Computed values

SrHfO3 (R-3c) | HSE06 | cell volume per atom: 13.7 Å3/atom
CuAl2-type FeGe2, under biaxial strain of +2.4% in the (110) plane | r2SCAN | cell volume per atom: 15.0 Å3/atom
Ag2Ga2S3Te (C2), under biaxial strain of -1.5% in the (010) plane | AM05 | cell volume per atom: 22.8 Å3/atom
CsNbTeO6 (P312) | PBEsol | cell volume per atom: 18.1 Å3/atom
TaNb5 (Cmmm) | PET-OMat-S (machine-learned potential) | cell volume per atom: 18.3 Å3/atom
TlAlPAs (R3m) | PET-OMAD-S (machine-learned potential) | cell volume per atom: 24.9 Å3/atom
BaAuZn3 (I4mm) | PET-MAD-S 1.6 (machine-learned potential) | cell volume per atom: 22.3 Å3/atom
ScGa4N5 (I-4m2) | MS0 | cell volume per atom: 12.0 Å3/atom